DFT results

With r²SCAN, we obtain for the (110) surface of cadmium zinc selenide CdZn<sub>7</sub>Se<sub>8</sub> (space group F-43m) (outermost layer CdZn<sub>3</sub>Se<sub>4</sub>, subsurface Se, from the bulk band edges) an electron affinity of 4.2 eV.
With r²SCAN, we obtain for the (110) surface of Cd2GeSiP4 (space group I-4) (ending in P over CdGe, from the bulk band edges) an ionization energy of 5.5 eV.
With r2SCAN+rVV10 with HSE06 band edges, we obtain for carbon on the oxygen site (C<sub>O</sub>) in AsCuO<sub>4</sub> (space group C2/m) (4i site, fractional coordinates 0.44, 0, 0.14, in equilibrium with the competing phases the host would decompose into) (remark: further charges may be stable) a formation energy with Fermi level at valence band top (charge +2) of 3.56 eV, a formation energy with Fermi level at valence band top (charge +1) of 4.71 eV and a formation energy with Fermi level at valence band top (charge 0) of 6.51 eV.
With r2SCAN with HSE06 band edges, we obtain for tungsten on the germanium site (W<sub>Ge</sub>) in zinc-blende GeSi (remark: further charges may be stable) a zero phonon line (hole capture at charge -1) of 0.76 eV, a relaxation energy (hole capture at charge -1) of 0.07 eV, an emission peak if radiative (hole capture at charge -1) of 0.69 eV and an emission width at 300 K (hole capture at charge -1) of 0.14 eV.